## Pt5S4Se6 in P1, neutral Pt vacancy (site 2 of 5), 30-atom cell, from the pure elements
MS2 results
remark: doubtful: it includes the strain energy of another functional's geometry
E_f: 3.14 eV

## Ta2CN in P3m1, V(N)⁰, 36-atom cell, from the pure elements
DFT (PBE) results
E_f: 1.93 eV

## Sb2S3 in R-3m, neutral Sb vacancy, under +1.5% of biaxial strain in the (0001) plane, 35-atom cell, S-rich
DFT-LDA results
remark: doubtful: it includes the strain energy of another functional's geometry
E_f: 1.32 eV

## KNaBr2F8 in I422, Li(i)⁰, 24-atom cell, from the pure elements
revPBE+D3(BJ) results
remark: doubtful: it includes the strain energy of another functional's geometry
E_f: -2.52 eV

## IrWO5 in Amm2, Ir(W)⁰, 28-atom cell, from the pure elements
DFT-LDA results
remark: doubtful: it includes the strain energy of another functional's geometry
E_f: 5.55 eV

## MgZn2O3 in Cmc21, V(O)⁰ (site 3 of 3), 24-atom cell, from the pure elements
PBE+D3(BJ) results
remark: doubtful: it includes the strain energy of another functional's geometry
E_f: 4.90 eV

## TiVI6 in P-31m, H(i)⁰, 24-atom cell, from the pure elements
MACE-MPA-0 (machine-learned potential) results
remark: doubtful: it includes the strain energy of another functional's geometry
E_f: 0.99 eV

## BiSb3Se3Te3 in Cm, Bi(Se)⁰ (next to 3 Bi and 3 Sb), 30-atom cell, from the pure elements
PBE+D3(BJ) results
E_f: 1.70 eV

## Mg3Zn5S4Se4 in Pm, O(i)⁰, 32-atom cell, from the pure elements
MACE-MPA-0 (machine-learned potential) results
E_f: -0.94 eV

## In5AlAs6 in P1, Al(As)⁰ (site 1 of 6), 24-atom cell, from the pure elements
r2SCAN meta-GGA results
remark: doubtful
E_f: 2.36 eV

## TiHf2C2N in I4mm, neutral N vacancy, 30-atom cell, from the pure elements
DFT (PBEsol) results
E_f: 3.62 eV

## Remeika phase La3Co4Sn13, V(Sn)⁰ (12-fold site), 40-atom cell, from the pure elements
PET-OMat-S (machine-learned potential) results
E_f: 0.19 eV